Simulation summary

When BeCd3S2Se2 (space group R3m) is calculated with evGW0@r2SCAN, the calculated bandgap is 2.01 eV.
When Cd4SeTe3 (space group Pm) (-1% biaxial strain in the (001) plane) is calculated with GGA-PBEsol, the lowest zone-center optical phonon frequency (negative if imaginary) is 25.04 cm^-1.
We ran GFN1-xTB (tight binding) on Ga3AlPAs3 (space group Pmm2) and found that its lowest zone-center optical phonon frequency (negative if imaginary) is 56.80 cm^-1.
When NaCl-type BaO (+2.4% biaxial strain in the (001) plane, other dimensions held) is calculated with r²SCAN, the strain energy E$_{s}$ is 12.59 meV per atom and the average of the two in-plane principal stresses (tension taken as positive) is 3.661 GPa.